First-principles data

Compound	Space group	Method	net magnetic moment μ [μ_B/atom]
CaGa2N2	P6_3/mmc, hexagonal	DFT-r2SCAN	0.0
NaCuMnS2	P3m1, trigonal	DFT-r2SCAN	0.0